Simulation summary

r2SCAN meta-GGA run on Mn9Co7 in Pm-3m finished: largest atomic magnetic moment = 3.38 μB, saturation magnetization = 1.86 T, magnitude of the spin polarisation P at the Fermi energy = 84 %, E(lowest non-FM order) − E(FM) = -100 meV per magnetic atom
r2SCAN meta-GGA run on FeCu₃Si₈P₁₂ in P1 finished: largest atomic magnetic moment = 2.32 μB, saturation magnetization = 0.00 T, E(lowest non-FM order) − E(FM) = -8 meV per magnetic atom